ordered Ba₀.₅Sr₁.₅MgSb₂ in Cm / MS1 / calculated band gap: 1.2 eV
InAl3As4 in P3m1 / DSH / calculated smallest valence-to-conduction band gap at the same k-point: 2.003 eV
Ca₃AlO in Pm-3m, +1% uniaxial strain along [110] / r2SCAN / mean nearest-neighbour (NN) spacing: 2.612 Å
Mg₄AuCu in I422 / LDA / density of electronic states g(E) within roughly 0.2 eV on either side of the Fermi level: 0.358 states/eV per atom
Na₂Li₂BaP₂ in R-3m / SG4 / lowest optical-branch frequency at the BZ center (negative for an imaginary mode): 84.59 cm-1
TiCo2Al2 in I4/mmm, at 2 GPa / optB86b-vdW / V/N: 13 Å^3/atom
CoAl₇ in Fm-3m / PBEsol (remark: without LO-TO splitting) / ω_max(Γ): 398 cm-1
Zr₃Ti₃SiAs₂ in P-62m / r2SCAN / a-axis length: 6.960 Å / length of lattice vector c: 3.779 Å / crystal density: 6.235 g/cc / mean nearest-neighbour (NN) spacing: 2.666 Å
Sr₃Al₂As₄ in C2/c, at 1.5 GPa / HSEsol / calculated smallest valence-to-conduction band gap at the same k-point: 1.696 eV
KPH₂ in Imm2 / LDA / orientationally averaged effective hole mass (harmonic average): 0.606 m_e
Ag2ZnGeTe2Se2 in P1 / PET-MAD-S 1.6 (machine-learned potential) (remark: without LO-TO splitting) / ω_max(Γ): 236 cm-1
Sc₂S₂Se in Immm / rev-vdW-DF2 / lowest optical-branch frequency at the BZ center (negative for an imaginary mode): 69.54 cm-1
CsVF₃ in Pm-3m / PBEsol+D3(BJ)-ATM / V/N: 15 Å^3/atom
Zr₂NbC₂ in C2/c / HISS / density of electronic states g(E) within roughly 0.2 eV on either side of the Fermi level: 0.298 states/eV per atom
SrPtZnAl₂ in I4mm / PET-OMat-S (machine-learned potential) / lowest optical-branch frequency at the BZ center (negative for an imaginary mode): 89.45 cm-1
TaZrS₃Te in P3m1 / r2SCAN+D3(BJ) / V/N: 23 Å^3/atom